GFN1-xTB (tight binding) run on CSi9 (space group I-4, no. 82) finished: bulk modulus = 104 GPa
PET-OMat-S (machine-learned potential) run on N3NbTiZr (space group P3m1, no. 156), sheared by +5.4% between the [11-20] and [0001] axes finished: energy relative to the unstrained cell = 16.90 meV/atom, shear stress = 9.191 GPa